Compound & System & Theory & Minimum B–O_carboxyl bond distance [Å] & max r(B–O) for bound carboxyl O [Å] & Shortest distance from B to a coordinated hydroxide oxygen [Å] & Longest B–OH bond [Å] \\
\hline
aqueous [B(C3H2O4)(OH)2]⁻ & tetrahedral, singlet, ligand bound by 2 carboxyl O; ligand, in any protonation state: malonate & B3LYP-D4/C-PCM with no outer waters & 1.517 & 1.534 & 1.427 & 1.434 \\